Calculated properties

r2SCAN run on RbSH in P21/m finished: formation energy = -0.9 eV per atom [measured: RbSH (R-3m): formation enthalpy = -268.2 kJ/mol (298 K)]
r2SCAN+U run on Rb2BaCr2O8 in R-3m finished: formation energy = -2.3 eV per atom
r2SCAN run on CrCo2B4 in Immm finished: formation energy = -0.3 eV per atom
r2SCAN+rVV10 run on Ruddlesden-Popper Ba2SnO4 in I4/mmm finished: formation energy = -2.7 eV per atom
r2SCAN run on O3ScV in Ibca, #73 finished: formation energy = -3.2 eV per atom
HSE06 run on Ba3La4O9 in R3, #146 finished: formation energy = -3.1 eV per atom
PBE0 run on AuF6Sb in R-3, #148 finished: formation energy = -1.9 eV per atom
r2SCAN+rVV10 run on Mn2O8V3 in C2/m, #12 finished: formation energy = -2.5 eV per atom